First-principles data

LuAu2 in P6/mmm, uniaxial [0001] strain of +3.6%, laterally clamped by DFT (PBEsol) -> density of states within about 0.2 eV of the Fermi level 0.596 states/eV per atom, mean Fermi velocity 5.986 10⁵ m/s, uniaxial stress, positive in tension 4.199 GPa
La2Rh4PtBi3 in P-4m2 by DFT (r2SCAN) -> density of states within about 0.2 eV of the Fermi level 0.467 states/eV per atom, shear modulus (Hill average) 27.23 GPa, Young's modulus (Hill average) 75.50 GPa, elastic constant C11 139.1 GPa, elastic constant C12 97.47 GPa, elastic constant C13 94.67 GPa
Ba3Al2In4 in C2/m, pressure: 6 GPa by DFT (PBEsol) -> density of states within about 0.2 eV of the Fermi level 0.491 states/eV per atom
Nb3Au2 in I4/mmm by DFT (PBEsol) -> density of states within about 0.2 eV of the Fermi level 0.690 states/eV per atom